Crystal	Symmetry	Case	Theory	Remark	Formation energy with Fermi level in mid gap [eV]
lisiguangite (BiCuPtS3)	-	Mg atom occupying a Cu lattice site (Mg(Cu)), growth conditions giving the lowest defect formation energy	r2SCAN with HSE06 band edges	further charges may be stable	0.48
BeSnP2	I-42d, tetragonal	C atom occupying a P lattice site (C(P)), growth conditions giving the lowest defect formation energy	r2SCAN with HSE06 band edges	-	2.25